Calculated properties

Crystal	Space group	Case	Functional	Result
rhombohedral ZnAlSbSe	R3m, No. 160	-	HSE06+D3	formation energy -0.48 eV/atom
Sc2Hf6Ga3C4Br	P-6m2	-	r²SCAN	formation energy -0.92 eV/atom
(10-14) rhombohedral CaNi(CO3)2 surface	R-3, No. 148	-	r2SCAN+U+rVV10	E_surf 0.71 J/m2
orthorhombic titanium tantalum carbide Ti2TaC3	Cmmm, No. 65	-	r²SCAN	modulus of rigidity 222 GPa; Young's modulus 532 GPa
triclinic copper tantalum molybdenum oxide CuTa12Mo11O48	P1, No. 1	-	r2SCAN+U	V/N 11.9 Å3/atom
orthorhombic intermetallic Ti4CuAu3	Pmma, No. 51	-	r²SCAN	largest atom-resolved magnetic moment 0.95 μB; saturation magnetic polarisation J_s 0.00 T; abs(P(E_F)) 0.00 %; energy gain of the FM state over the most stable alternative spin configuration -12 meV per magnetic atom
(1 1 0) monoclinic intermetallic Ni4TlPb4Bi8 surface	P2_1, No. 4	spin polarization neglected	r²SCAN	E_surf 0.13 J/m2
monoclinic samarium oxycarbonate	C2/c, No. 15	ion: Cu, by: interstitial, directions: 1	r2SCAN (on a learned potential's structures, which DFT didn't relax again where its forces were small, with any size correction from that potential's own relaxations)	lowest energy barrier for long-range migration of interstitial Cu 2.27 eV